DFT results

With r²SCAN, we obtain for K2GdF6 (potassium gadolinium fluoride) [No. 189] a nearest neighbours (Gd–F) of 2.30 Å and a nearest neighbours (K–F) of 2.61 Å.

Calculations on Cs2YScTe4 (cesium yttrium scandium telluride) [No. 10] with r2SCAN+rVV10 yield a nearest neighbours (Sc–Te) of 2.98 Å, a nearest neighbours (Y–Te) of 3.08 Å and a nearest neighbours (Cs–Te) of 3.72 Å.

Calculations on MnVCl6 (manganese vanadium chloride) [No. 1] with r2SCAN+U+rVV10 yield a nearest neighbours (V–Cl) of 2.29 Å and a nearest neighbours (Mn–Cl) of 2.33 Å.

Calculations on CrTi3Se8 [R-3m] with r2SCAN+rVV10 yield a nearest neighbours (Cr–Se) of 2.52 Å and a nearest neighbours (Ti–Se) of 2.54 Å.

Calculations on KPbTaSe4 (potassium lead tantalum selenide) [No. 11] with r2SCAN+rVV10 yield a nearest neighbours (Ta–Se) of 2.39 Å, a nearest neighbours (Pb–Se) of 3.04 Å and a nearest neighbours (K–Se) of 3.29 Å.

With r²SCAN, we obtain for V5Mo4Fe intermetallic [No. 123] a nearest neighbours (V–Fe) of 2.59 Å and a nearest neighbours (V–Mo) of 2.62 Å.

With r2SCAN+rVV10, we obtain for CsNiPaTe3 (cesium nickel protactinium telluride) [No. 11] a nearest neighbours (Ni–Te) of 2.52 Å, a nearest neighbours (Pa–Te) of 2.93 Å and a nearest neighbours (Cs–Te) of 3.75 Å.

With r2SCAN+rVV10, we obtain for ClK3O [No. 62] a nearest neighbours (K–O) of 2.59 Å and a nearest neighbours (K–Cl) of 3.15 Å.